First-principles data

| formula | space group | theory | result |
|---|---|---|---|
| Ni₉Zn₂Sb | No. 123 | r2SCAN | N(EF) including spin-orbit coupling 0.57 per eV per atom |
| Ta₅VW₂ | No. 139 | r2SCAN | N(EF) including spin-orbit coupling 0.98 per eV per atom; binding energy per atom relative to free atoms (SOC included) 7.21 eV per atom |
| CaCoAuP | No. 129 | r2SCAN | N(EF) including spin-orbit coupling 0.50 per eV per atom |
| Sr2Au6ZnSi | R-3m | r2SCAN | N(EF) including spin-orbit coupling 0.36 per eV per atom |
| Hg·NH₃ | No. 39 | r2SCAN+rVV10 | N(EF) including spin-orbit coupling 0.05 per eV per atom |
| MnAgAu₄Al₂ | No. 166 | r2SCAN | N(EF) including spin-orbit coupling 0.31 per eV per atom |
| HfPd₃Ga₂ | No. 164 | r2SCAN | N(EF) including spin-orbit coupling 0.39 per eV per atom |
| Zr₄AuGaC₂ | No. 187 | r2SCAN | N(EF) including spin-orbit coupling 0.65 per eV per atom |
| V₂SnC MAX phase | - | r2SCAN | N(EF) including spin-orbit coupling 0.56 per eV per atom |
| SrCaAgAu | Amm2 | r2SCAN | N(EF) including spin-orbit coupling 0.61 per eV per atom |
| YPt₇Sb₂ | No. 139 | r2SCAN | N(EF) including spin-orbit coupling 0.29 per eV per atom |
| Zr₂Zn₃Sn | No. 69 | r2SCAN | N(EF) including spin-orbit coupling 0.35 per eV per atom |
| Ti4IrPd3 | P4/mmm | r2SCAN | N(EF) including spin-orbit coupling 0.80 per eV per atom |
| LaHfSn₃ | No. 194 | r2SCAN | N(EF) including spin-orbit coupling 0.25 per eV per atom |
| HfCuZn4 | P4/mmm | r2SCAN | N(EF) including spin-orbit coupling 0.35 per eV per atom; binding energy per atom relative to free atoms (SOC included) 2.76 eV per atom |
| KPdI₆ | No. 12 | r2SCAN+rVV10 | N(EF) including spin-orbit coupling 0.71 per eV per atom |